Relaxed structures from a DFT study of Ge on In's site at the In core of the 90° Shockley partial in InP (F-43m)

They can include metastable forms and reference structures, such as a clean host or a free molecule. Learned potentials proposed many of the starting structures, and made any amorphous part.

The defect in the dipole's cell (GeIn287P288, charge +3), relaxed in r2SCAN:
576
Lattice="20.4103 -20.5032 0.021 22.9027 20.5032 -0.0398 0 0 16.707" pbc="T T T"
In 23.603 -16.652 0.019
P 11.415 -10.675 0.022
P 28.303 -7.258 -0.002
In 8.961 -6.36 0.016
In 30.703 -6.423 0.018
P 30.783 -3.86 0.004
P 37.696 -3.924 -0.003
P 8.877 -3.785 0.024
In 3.956 -2.985 0.014
In 1.106 0.429 0.012
P 36.88 2.935 -0.008
P 7.935 3.001 -0.005
In 17.394 3.912 -0.012
P 17.436 6.446 -0.002
P 24.599 6.425 -0.013
P 31.879 6.358 0.037
In 34.304 7.242 -0.007
In 19.835 7.29 -0.01
In 27.023 7.271 -0.004
P 12.648 9.808 -0.017
P 19.839 9.836 -0.001
P 27.056 9.833 -0.008
In 15.045 10.642 0.028
In 22.238 10.697 -0.013
In 29.476 10.689 0.006
P 22.182 13.252 -0.017
P 29.451 13.259 -0.013
In 17.395 14.034 -0.007
In 24.586 14.103 -0.021
P 24.453 16.659 -0.036
In 19.643 17.498 -0.032
P 3.536 -0.446 0.089
In 8.207 0.448 0.134
In 31.864 3.779 0.109
P 15.008 13.185 0.085
In 14.592 0.663 0.234
In 33.187 -3.082 0.286
P 33.935 -0.612 0.901
Ge 12.129 0.683 1.478
P 36.009 -0.626 1.742
P 12.769 -3.749 1.94
In 12.671 -6.338 2.032
In 15.283 -2.973 2.039
P 30.043 -0.494 1.999
P 22.951 -0.432 2.03
In 25.395 0.449 1.976
In 40.858 0.448 2.048
P 11.463 2.926 1.981
In 6.733 3.91 2.048
In 13.789 3.972 2.048
In 9.05 7.295 2.029
P 17.626 -17.507 2.093
In 20.034 -16.648 2.102
P 19.911 -14.094 2.095
P 27.076 -14.055 2.077
In 15.028 -13.275 2.099
In 22.313 -13.239 2.096
P 15.035 -10.692 2.094
P 22.284 -10.682 2.086
P 29.448 -10.675 2.075
In 31.854 -9.883 2.083
In 10.211 -9.777 2.113
In 17.464 -9.84 2.089
In 24.68 -9.817 2.088
P 31.844 -7.351 2.089
P 17.522 -7.269 2.084
P 24.719 -7.263 2.08
P 10.229 -7.183 2.1
In 19.95 -6.419 2.08
In 27.119 -6.416 2.081
P 20.103 -3.855 2.075
P 27.224 -3.859 2.068
P 5.219 -3.823 2.11
In 36.516 -3.138 2.101
In 22.531 -2.973 2.066
In 29.622 -3.035 2.088
In 7.631 -2.932 2.143
P 15.901 -0.47 2.079
In 18.285 0.438 2.059
P 4.385 2.978 2.081
P 18.513 2.986 2.069
P 25.705 2.996 2.055
In 35.544 3.716 2.079
In 28.164 3.827 2.067
In 20.916 3.865 2.069
P 35.506 6.315 2.069
P 21.006 6.416 2.077
P 28.239 6.394 2.078
P 13.829 6.487 2.076
In 30.675 7.236 2.129
In 16.245 7.275 2.084
In 23.411 7.287 2.078
P 16.243 9.813 2.109
P 23.437 9.843 2.078
P 30.702 9.82 2.094
In 18.637 10.671 2.088
In 25.849 10.698 2.079
P 18.586 13.219 2.091
P 25.811 13.259 2.07
In 20.973 14.09 2.074
In 28.225 14.119 2.077
P 20.841 16.645 2.058
In 23.227 17.513 2.053
P 22.86 20.061 2.066
In 34.226 -6.531 2.219
In 4.762 0.436 2.156
P 33.031 2.885 2.248
P 7.219 -0.395 2.297
P 34.167 -3.996 2.408
In 32.349 0.417 2.646
P 12.303 -0.346 3.677
In 11.611 -2.87 4.037
In 28.825 0.431 4.034
In 37.089 0.428 3.993
P 26.435 -0.436 4.123
P 39.572 -0.435 4.063
In 21.819 0.442 4.145
In 14.701 0.46 4.093
P 14.948 3.003 4.1
P 36.851 2.971 4.149
P 7.87 3.085 4.15
In 39.29 3.837 4.134
In 10.249 3.917 4.093
In 17.343 3.865 4.142
In 24.508 3.863 4.148
P 10.263 6.454 4.095
P 24.444 16.652 4.145
In 19.641 17.529 4.134
P 21.232 -17.52 4.19
In 23.623 -16.656 4.196
P 16.275 -14.105 4.182
P 23.504 -14.105 4.186
In 18.695 -13.25 4.182
In 25.89 -13.241 4.18
P 11.418 -10.682 4.194
P 18.676 -10.688 4.176
P 25.852 -10.694 4.175
In 28.246 -9.864 4.166
In 13.832 -9.784 4.174
In 21.089 -9.834 4.175
P 21.14 -7.273 4.169
P 28.248 -7.326 4.17
P 13.863 -7.191 4.153
In 30.66 -6.586 4.183
In 16.318 -6.397 4.166
In 23.545 -6.404 4.167
In 9.027 -6.254 4.19
P 30.639 -4.065 4.161
P 37.706 -3.9 4.202
P 16.443 -3.826 4.163
P 23.684 -3.846 4.158
P 9.062 -3.634 4.192
In 3.942 -2.992 4.192
In 18.915 -2.995 4.16
In 26.092 -2.983 4.155
P 19.385 -0.458 4.161
P 3.573 -0.444 4.225
In 1.153 0.434 4.176
P 29.352 2.95 4.179
P 22.082 2.992 4.156
P 17.415 6.409 4.169
P 24.613 6.423 4.16
P 31.876 6.352 4.242
In 34.307 7.23 4.163
In 12.643 7.314 4.159
In 19.816 7.268 4.162
In 27.036 7.283 4.163
P 12.638 9.841 4.168
P 19.831 9.817 4.171
P 27.078 9.852 4.163
In 15.051 10.626 4.204
In 22.229 10.686 4.166
In 29.501 10.728 4.174
P 22.178 13.241 4.161
P 29.508 13.314 4.158
In 17.396 14.05 4.185
In 24.58 14.097 4.157
In 31.849 3.772 4.331
P 15.027 13.159 4.26
In 8.287 0.569 4.424
In 32.925 -3.12 4.487
P 32.248 -0.632 5.126
In 10.835 0.656 5.558
P 30.167 -0.63 5.945
P 36.125 -0.5 6.138
In 13.796 3.92 6.146
P 29.454 -10.687 6.249
In 12.656 -6.296 6.244
P 20.105 -3.852 6.247
P 12.715 -3.679 6.236
In 29.582 -3.124 6.235
In 22.533 -2.978 6.249
P 15.73 -0.455 6.227
In 18.215 0.437 6.221
In 40.826 0.435 6.155
In 25.35 0.462 6.241
P 18.475 2.984 6.242
P 25.682 3.005 6.248
P 11.435 3.063 6.165
In 20.898 3.855 6.241
In 28.127 3.858 6.241
P 13.838 6.449 6.229
In 9.066 7.275 6.201
In 23.407 7.275 6.247
P 25.806 13.245 6.243
In 20.976 14.1 6.246
In 28.219 14.1 6.242
P 20.839 16.657 6.226
In 23.227 17.524 6.231
P 22.863 20.074 6.212
P 17.605 -17.516 6.266
In 20.021 -16.661 6.275
P 19.902 -14.103 6.274
P 27.086 -14.065 6.276
In 15.07 -13.228 6.271
In 22.307 -13.249 6.275
P 15.052 -10.658 6.258
P 22.276 -10.692 6.267
In 31.852 -9.867 6.285
In 10.215 -9.776 6.28
In 17.479 -9.823 6.263
In 24.673 -9.828 6.261
P 17.528 -7.257 6.251
P 24.707 -7.275 6.259
P 31.845 -7.332 6.295
P 10.229 -7.179 6.276
In 19.955 -6.414 6.256
In 27.108 -6.447 6.26
P 27.188 -3.895 6.255
P 5.212 -3.846 6.268
In 7.622 -2.952 6.27
In 15.237 -3.005 6.27
In 36.508 -3.046 6.274
P 22.931 -0.435 6.254
In 4.663 0.434 6.348
P 4.394 2.984 6.269
In 35.638 3.842 6.279
In 6.754 3.897 6.267
P 20.996 6.408 6.251
P 28.229 6.417 6.26
P 35.555 6.404 6.254
In 16.239 7.273 6.252
In 30.662 7.265 6.306
P 16.244 9.81 6.291
P 23.433 9.832 6.252
P 30.699 9.841 6.27
In 18.641 10.661 6.259
In 25.846 10.685 6.251
P 18.596 13.207 6.263
In 34.237 -6.523 6.364
P 7.057 -0.451 6.413
P 33.217 2.941 6.43
P 34.191 -3.982 6.482
In 33.844 0.465 6.82
P 10.884 -0.352 8.085
In 29.124 0.438 8.187
In 37.365 0.405 8.171
In 10.265 3.943 8.241
P 25.876 -10.655 8.348
In 13.836 -9.801 8.346
In 28.277 -9.82 8.336
P 28.306 -7.268 8.346
P 13.88 -7.218 8.315
In 16.328 -6.416 8.344
In 23.548 -6.401 8.349
P 16.472 -3.847 8.337
P 23.692 -3.838 8.341
In 18.928 -2.998 8.336
In 26.102 -2.961 8.338
In 11.303 -2.906 8.287
P 19.319 -0.452 8.33
P 39.754 -0.451 8.287
P 26.629 -0.431 8.256
In 21.749 0.444 8.324
In 15.05 0.682 8.327
P 36.88 2.937 8.346
P 7.944 2.985 8.336
P 22.061 2.989 8.333
P 29.385 2.978 8.307
P 14.911 3.155 8.316
In 17.37 3.911 8.332
In 24.488 3.87 8.334
In 39.294 3.852 8.328
P 17.419 6.442 8.347
P 24.595 6.424 8.342
P 10.256 6.468 8.299
In 34.304 7.246 8.345
In 12.655 7.273 8.32
In 19.828 7.283 8.341
P 12.652 9.803 8.336
P 27.055 9.833 8.345
In 22.235 10.694 8.34
P 22.184 13.251 8.336
P 29.452 13.259 8.339
In 17.396 14.033 8.347
In 24.589 14.105 8.332
P 24.464 16.662 8.317
In 19.643 17.497 8.322
P 21.23 -17.52 8.364
In 23.621 -16.654 8.373
P 16.28 -14.091 8.364
P 23.515 -14.098 8.361
In 18.699 -13.239 8.364
In 25.893 -13.201 8.352
P 11.413 -10.67 8.374
P 18.674 -10.676 8.358
In 21.089 -9.827 8.355
P 21.137 -7.264 8.35
In 8.962 -6.363 8.369
In 30.703 -6.425 8.371
P 30.783 -3.862 8.357
P 37.696 -3.925 8.351
P 8.884 -3.79 8.373
In 3.97 -2.981 8.366
In 1.125 0.43 8.371
In 8.331 0.434 8.417
P 31.88 6.36 8.39
In 27.02 7.271 8.35
P 19.835 9.83 8.351
In 15.046 10.642 8.381
In 29.475 10.689 8.36
P 15.008 13.184 8.438
P 3.564 -0.441 8.453
In 31.865 3.78 8.464
In 33.187 -3.083 8.639
P 33.934 -0.613 9.254
P 36.007 -0.626 10.095
P 12.722 -3.753 10.309
In 25.374 0.447 10.337
In 11.511 0.652 10.299
P 17.632 -17.506 10.444
P 19.916 -14.094 10.448
P 27.086 -14.062 10.428
In 22.319 -13.241 10.448
P 15.03 -10.68 10.443
P 22.289 -10.685 10.439
P 29.45 -10.669 10.427
In 31.858 -9.884 10.436
In 17.459 -9.829 10.446
In 24.686 -9.822 10.439
P 31.846 -7.352 10.441
P 17.512 -7.255 10.447
P 24.723 -7.268 10.433
In 19.943 -6.412 10.437
In 27.124 -6.426 10.432
In 12.657 -6.345 10.39
P 27.228 -3.867 10.421
P 20.09 -3.846 10.437
In 15.226 -3 10.395
In 22.522 -2.973 10.424
In 29.623 -3.038 10.442
P 30.047 -0.497 10.353
P 15.734 -0.449 10.442
P 22.92 -0.43 10.403
In 18.207 0.437 10.428
In 40.861 0.45 10.399
P 4.407 2.975 10.435
P 18.473 2.984 10.42
P 25.697 2.992 10.409
P 11.373 3.143 10.4
In 35.545 3.719 10.432
In 28.159 3.824 10.421
In 6.758 3.901 10.407
In 20.891 3.86 10.42
P 35.506 6.318 10.421
P 20.994 6.412 10.431
P 28.236 6.391 10.432
P 13.83 6.469 10.428
In 9.052 7.303 10.384
In 16.24 7.273 10.444
In 23.403 7.284 10.431
P 23.434 9.842 10.431
P 30.698 9.816 10.448
In 18.637 10.668 10.442
In 25.847 10.7 10.432
P 18.587 13.217 10.444
P 25.816 13.264 10.424
In 20.974 14.09 10.427
In 28.231 14.127 10.429
P 20.844 16.645 10.41
In 23.231 17.512 10.405
P 22.863 20.06 10.414
In 20.041 -16.648 10.453
In 15.026 -13.266 10.45
In 10.206 -9.783 10.468
P 10.219 -7.191 10.458
P 5.237 -3.81 10.464
In 36.516 -3.138 10.454
In 7.653 -2.917 10.494
In 4.84 0.437 10.5
In 13.78 3.947 10.463
In 30.672 7.232 10.483
P 16.243 9.81 10.463
In 34.227 -6.531 10.573
P 7.338 -0.361 10.63
P 33.032 2.885 10.601
P 34.167 -3.996 10.761
In 32.351 0.418 11
In 37.089 0.429 12.345
P 12.309 -0.483 12.396
P 39.572 -0.435 12.412
In 28.824 0.429 12.384
P 21.239 -17.521 12.539
In 23.632 -16.66 12.546
P 16.275 -14.103 12.531
P 23.511 -14.108 12.537
In 18.695 -13.249 12.532
In 25.897 -13.245 12.533
P 11.417 -10.683 12.549
P 18.677 -10.687 12.526
P 25.856 -10.698 12.527
In 28.25 -9.868 12.524
In 13.83 -9.78 12.529
In 21.09 -9.835 12.525
P 21.141 -7.274 12.518
P 28.251 -7.33 12.524
P 13.855 -7.187 12.514
In 30.661 -6.587 12.536
In 16.303 -6.372 12.528
In 23.547 -6.407 12.517
P 30.641 -4.066 12.515
P 23.685 -3.85 12.508
P 16.409 -3.79 12.53
In 3.947 -2.987 12.542
In 11.584 -2.982 12.472
In 18.889 -2.983 12.517
In 26.093 -2.989 12.505
P 3.595 -0.438 12.548
P 26.436 -0.442 12.471
In 1.168 0.434 12.514
In 21.743 0.44 12.503
P 29.351 2.947 12.531
P 14.935 3.004 12.502
P 22.062 2.986 12.504
P 36.852 2.972 12.501
P 7.87 3.096 12.529
In 39.291 3.839 12.483
In 17.338 3.865 12.518
In 24.493 3.857 12.498
In 10.217 4.009 12.536
P 17.409 6.408 12.528
P 24.604 6.417 12.512
P 10.248 6.525 12.486
In 34.307 7.229 12.517
In 12.65 7.314 12.518
In 19.812 7.266 12.52
In 27.028 7.277 12.515
P 12.644 9.842 12.521
P 19.83 9.815 12.526
P 27.071 9.846 12.516
In 22.228 10.686 12.52
In 29.494 10.719 12.528
P 22.18 13.241 12.514
P 29.497 13.303 12.514
In 17.398 14.051 12.538
In 24.582 14.098 12.51
P 24.449 16.654 12.497
In 19.642 17.529 12.486
In 9.014 -6.275 12.552
P 37.707 -3.899 12.555
P 9.035 -3.661 12.564
P 19.275 -0.435 12.553
In 14.676 0.472 12.58
P 31.875 6.35 12.595
In 15.054 10.629 12.56
P 15.029 13.162 12.614
In 31.849 3.771 12.684
In 32.927 -3.12 12.84
In 8.356 0.591 12.831
P 32.249 -0.632 13.478
In 10.829 0.616 14.172
P 30.169 -0.63 14.296
P 36.127 -0.499 14.49
In 40.829 0.435 14.501
P 11.443 3.065 14.54
P 22.867 20.076 14.549
P 17.604 -17.517 14.615
In 20.02 -16.662 14.622
P 19.902 -14.105 14.623
P 27.081 -14.06 14.639
In 22.307 -13.251 14.623
In 15.071 -13.231 14.622
P 15.053 -10.661 14.609
P 22.278 -10.693 14.617
P 29.451 -10.672 14.621
In 31.852 -9.864 14.637
In 10.212 -9.784 14.637
In 17.478 -9.821 14.611
In 24.674 -9.83 14.612
P 17.528 -7.254 14.596
P 24.708 -7.277 14.609
P 31.846 -7.33 14.648
P 10.225 -7.19 14.635
In 19.955 -6.412 14.603
In 27.109 -6.448 14.613
In 12.659 -6.324 14.629
P 20.101 -3.852 14.589
P 27.19 -3.896 14.607
P 5.201 -3.848 14.626
In 29.583 -3.124 14.588
In 22.529 -2.98 14.596
In 36.51 -3.046 14.627
In 7.603 -2.94 14.638
In 15.221 -2.935 14.649
P 22.921 -0.437 14.582
In 25.341 0.46 14.58
P 4.38 2.98 14.629
P 18.479 2.975 14.603
P 25.678 3.003 14.595
In 20.896 3.85 14.597
In 35.639 3.841 14.631
In 6.736 3.901 14.635
In 13.813 3.92 14.583
In 28.124 3.855 14.591
P 20.995 6.405 14.606
P 28.226 6.414 14.611
P 35.555 6.402 14.607
P 13.838 6.452 14.59
In 9.056 7.293 14.6
In 16.24 7.273 14.62
In 23.404 7.272 14.601
P 16.245 9.811 14.647
P 23.432 9.83 14.606
P 30.696 9.836 14.623
In 18.641 10.662 14.615
In 25.844 10.683 14.605
P 18.597 13.208 14.616
P 25.803 13.243 14.598
In 20.977 14.101 14.599
In 28.215 14.098 14.599
P 20.839 16.658 14.578
In 23.226 17.525 14.581
In 34.238 -6.521 14.717
P 12.72 -3.722 14.652
In 4.646 0.427 14.692
In 18.088 0.439 14.657
In 30.659 7.26 14.659
P 34.192 -3.98 14.836
P 7.035 -0.438 14.764
P 15.596 -0.38 14.779
P 33.217 2.94 14.782
In 33.845 0.465 15.173
In 29.125 0.438 16.535
In 37.367 0.404 16.523
P 26.631 -0.43 16.595
P 39.759 -0.449 16.637
P 10.678 -0.346 16.627
In 10.289 3.896 16.632
P 21.215 -17.521 16.717
P 16.28 -14.093 16.716
P 23.505 -14.096 16.715
In 18.699 -13.242 16.713
In 25.881 -13.195 16.709
P 18.675 -10.679 16.704
P 25.871 -10.65 16.704
In 13.841 -9.818 16.705
In 21.089 -9.828 16.704
In 28.271 -9.808 16.701
P 21.139 -7.266 16.696
P 13.895 -7.242 16.681
In 16.335 -6.415 16.693
In 23.548 -6.401 16.698
P 16.484 -3.852 16.676
P 23.693 -3.838 16.687
In 18.933 -3 16.686
In 26.102 -2.959 16.687
In 11.297 -2.896 16.672
P 19.357 -0.461 16.663
In 21.768 0.445 16.662
P 22.073 2.99 16.684
P 29.385 2.978 16.658
P 14.987 3.142 16.686
In 24.495 3.871 16.685
In 39.294 3.85 16.68
P 10.262 6.433 16.673
In 12.649 7.279 16.677
